When a neutral tantalum-site vacancy (V_Ta) (11-fold site) in Ta6Ga5 (P63/mmc, No. 194) (44-atom cell, Ta-rich) is calculated with r²SCAN, the formation energy is 2.46 eV. We ran GGA-PBEsol on the (110) surface of FeCoPt4Ni4 (P4mm) (7.5 Å film) and found that its vacuum work function is 5.24 eV. We ran PET-OMat-S (machine-learned potential) on Ag2Ga4As2Se3S (C2) and found that its ΔHf is -0.40 eV atom⁻¹. When a neutral iodine-on-sodium antisite defect (I_Na) in NaICl2 (R-3m, No. 166) (28-atom cell, from the pure elements) is calculated with HSE06 (remark: doubtful: it includes the strain energy of another functional's geometry), the formation energy is 5.20 eV. We ran PBEsol+D3(BJ) on a neutral phosphorus-site vacancy (V_P) (site 2 of 5) in ordered Ga0.625Al0.375P (Pmm2, No. 25) (32-atom cell) (remark: doubtful: the moment doesn't fit the electron count, so bands are partly filled on this k-mesh) and found that its cell spin magnetic moment is 0.888 μ_B and its maximum local spin moment is 0.087 μ_B. When cadmium replacing sodium (Cd_Na) in NaH3PNO3 (P63, No. 173) (1 in 6) is calculated with r²SCAN, the cell spin magnetic moment is 1 μ_B and the maximum local spin moment is 0.355 μ_B. When selenium replacing sulfur (Se_S) in RhBiS2 (R-3m, No. 166) (1 in 14) is calculated with r²SCAN, the mean density of states in a window of roughly ±0.4 eV centred on EF is 0.201 states/eV per atom. We ran GGA-PBEsol on a neutral P vacancy (site 1 of 5) in In5GaP5As (Pmm2) (24-atom cell, from the pure elements) and found that its formation energy is 2.24 eV. We ran EAM (force field) on Ti2TaMo3 (P3m1) and found that its G_VRH is 76.37 GPa, its Young's modulus E in the Hill approximation is 200.9 GPa, its elastic stiffness coefficient c11 is 300.3 GPa, its elastic stiffness coefficient c12 is 138.1 GPa, its elastic stiffness coefficient c13 is 114.7 GPa and its elastic stiffness coefficient c33 is 298.0 GPa. When antifluorite K2IrBr6(1 1 1) surface (11.7 Å film) is calculated with LDA, the mean density of states in a window of roughly ±0.2 eV centred on EF is 0.994 states/eV per atom. We ran mBEEF on In3B2PAs4(1 0 0) surface (Imm2, No. 44) (5.7 Å film) and found that its theoretical band gap is 0.00 eV. We ran HSE06+D3 on a sheet of Zr2SSe3 (Pmn21) (4 layers) (remark: doubtful) and found that its ionization potential (IP) is 6.04 eV. When a neutral aluminum-site vacancy (V_Al) (next to 4 Al, 4 Pt and 4 W) in WPtAl (I-4m2, No. 119) (24-atom cell) is calculated with r²SCAN, the mean density of states in a window of roughly ±0.4 eV centred on EF is 0.501 states/eV per atom. When In2S2Se(0 0 1) surface (C2/c, No. 15) (8.9 Å film) is calculated with TM, the electron affinity χ is 4.52 eV. We ran LDA on MgRh2Si(1 1 0) surface (Fm-3m, No. 225) (6.3 Å film) and found that its mean density of states in a window of roughly ±0.2 eV centred on EF is 0.502 states/eV per atom. We ran SevenNet-l3i5 (machine-learned potential) on Fe4Pt3Pd2 (C2/m) (remark: doubtful: it relaxed to a cell whose proportions differ from the given one's by over 8%) and found that its minimum optical phonon frequency ω_min at the Γ point (imaginary modes negative) is 49.71 cm-1. We ran HSE06 on Fe2CoNi3(1 0 0) surface (Cmmm, No. 65) (3.5 Å film) and found that its mean density of states in a window of roughly ±0.2 eV centred on EF is 0.192 states/eV per atom, its spin polarisation near the Fermi level is 15.12 % and its maximum local spin moment is 3.343 μ_B. When Hf2Ni2Au(1 0 0) surface (P4/mbm, No. 127) (3.5 Å film) is calculated with MS-PBEl, the mean density of states in a window of roughly ±0.2 eV centred on EF is 0.774 states/eV per atom. We ran HSE06 on Gd substituting for Ti in cubic SrTiO3 (Pm-3m) (12.5% Gd) and found that its theoretical occupied-unoccupied gap is 0.000 eV, its cell spin magnetic moment is 6 μ_B and its maximum local spin moment is 6.692 μ_B. When a neutral Sr vacancy in Sr2Pd4Zn3In (P-4m2) (30-atom cell, from the pure elements) is calculated with PET-MAD-S 1.6 (machine-learned potential), the formation energy is 3.38 eV. We ran r²SCAN+rVV10 on the (100) surface of Mg8Pd2Sn3 (Cmmm) (13.0 Å film) and found that its vacuum work function is 3.95 eV. When the (001) surface of Tl2RuCl2Br4 (C2/m) (17.5 Å film) is calculated with r²SCAN, the average nearest-neighbor distance ⟨dNN⟩ is 2.621 angstrom, the film thickness measured between the outermost atomic centers is 15.13 angstrom and the minimum distance between any two atoms is 2.277 angstrom. When In4AlP4Sb(11-20) surface (Cm, No. 8) (8.4 Å film) is calculated with vdW-DF-cx, the electron affinity χ is 3.99 eV. We ran GFN1-xTB (tight binding) on SnSi6C7 (R3, No. 146) and found that its theoretical maximum bandgap in the neighbourhood of the Fermi energy is 1.979 eV and its theoretical occupied-unoccupied gap is 1.979 eV.